According to r2SCAN molecular dynamics, the recoil ejection of SiBr from the surface of Si(111) with one Si-H bond per outermost atom, of which 2.6 per nm² are converted to Si-Br (one run with SiBr recoiling as a unit at an initial 18.73 eV along the outward normal, bound to the surface by 3 Si–Si bonds, its Si starting 2.25 Å below the uppermost atom, 1.15 nm² supercell at 0 K) has a kinetic energy of the SiBr along the normal (at 9.1 fs) of 17.82 eV, a kinetic energy of the SiBr along the normal (at 18.58 fs) of 15.61 eV, a kinetic energy of the SiBr along the normal (at 28.37 fs) of 13.32 eV, a kinetic energy of the SiBr along the normal (at 38.53 fs) of 11.91 eV, a kinetic energy of the SiBr along the normal (at 50.91 fs) of 10.77 eV and a kinetic energy of the SiBr along the normal (at 62.08 fs) of 9.82 eV.